tetragonal AlGa2NAs2 [I-4m2] / PBEsol (remark: without LO-TO splitting) / highest optical phonon frequency at Γ 456 cm⁻¹
B2 MgAu [Pm-3m], -1.6% uniaxial strain along [001] / EAM (force field) (remark: without LO-TO splitting) / highest optical phonon frequency at Γ 257 cm⁻¹
α-aluminum trihydride / PET-OMAD-S (machine-learned potential) (remark: without LO-TO splitting) / highest optical phonon frequency at Γ 1933 cm⁻¹
rhombohedral AlPt [R-3m] / r²SCAN (remark: without LO-TO splitting) / highest optical phonon frequency at Γ 311 cm⁻¹